First-principles data

Calculations on a surface Hf atom (bonded to 6 O, and to Cl of the adsorbate; 1.1 Å below the adsorbate-free surface's top heavy atom) beside the adsorbed product of the step O-H* + TaCl5 → O-TaCl4* + HCl on monoclinic HfO₂(001) hydroxylated to 7.6 bridged OH groups/nm² (at a coverage of 0.95/nm²) with r2SCAN on r2SCAN+rVV10 geometries (remark: the product may have lower forms) yield a ground-state partial charge on Hf from Bader analysis of 2.65 e and a Hf Bader charge (core-hole state, incl. hole charge) of 2.78 e.